{"formula": "HCOOH(ads) → HCOO(ads) + H(ads) on Ru(0001) at a C₂H₅ precoverage of 4.9 nm⁻²", "case": "surface cell area 1.02 nm²", "xc": "rev-vdW-DF2", "remark": "the layer has a lower arrangement that the search missed; the search may have missed a lower arrangement of the layer", "O-H distance in the transition state (breaking bond) [Å]": 1.30, "magnitude of the transition state's imaginary frequency (rigid slab) [cm-1]": 1079, "net Bader charge on the adsorbate in the transition state [e]": -0.39, "zero-point correction to the forward barrier [eV]": -0.15}
{"formula": "loss of one H atom from adsorbed CH₃OH to the Mo(110) surface, leaving CH₃O* and H*, at an oxygen precoverage of 8.0 atoms per nm²", "case": "surface cell area 1.12 nm²", "xc": "rev-vdW-DF2", "O-H distance in the transition state (breaking bond) [Å]": 1.25, "magnitude of the transition state's imaginary frequency (rigid slab) [cm-1]": 1337, "net Bader charge on the adsorbate in the transition state [e]": -0.30, "zero-point correction to the forward barrier [eV]": -0.19}
{"formula": "the reaction H2O* + O* → 2 OH* on Ir(100)", "xc": "rev-vdW-DF2", "O-H distance in the transition state (breaking bond) [Å]": 1.22, "H-O distance in the transition state (forming bond) [Å]": 1.22, "magnitude of the transition state's imaginary frequency (rigid slab) [cm-1]": 901, "net Bader charge on the adsorbate in the transition state [e]": -0.78, "zero-point correction to the forward barrier [eV]": -0.09}
{"formula": "elementary step H₂O* → OH* + H* on the Si-precovered (15.3 per nm²) Si-terminated IrSi(011) surface, axes b < a < c", "case": "surface cell area 1.57 nm²", "xc": "rev-vdW-DF2", "remark": "the layer is metastable", "O-H distance in the transition state (breaking bond) [Å]": 1.24, "magnitude of the transition state's imaginary frequency (rigid slab) [cm-1]": 1069, "net Bader charge on the adsorbate in the transition state [e]": -0.40, "zero-point correction to the forward barrier [eV]": -0.14}
{"formula": "the reaction CH3COH* → CH3CO* + H* on Pt(111)", "xc": "rev-vdW-DF2", "O-H distance in the transition state (breaking bond) [Å]": 1.40, "magnitude of the transition state's imaginary frequency (rigid slab) [cm-1]": 681, "net Bader charge on the adsorbate in the transition state [e]": 0.26, "zero-point correction to the forward barrier [eV]": -0.16}